Formula; Space group; System; Functional; Calculated direct gap Eg,dir [eV]
AlGaIn₂N₄; No. 156; external pressure of 3 GPa; HSE06@PBE; 1.629
HfSSe; P-3m1; -; GW (G₀W₀@PBE); 2.492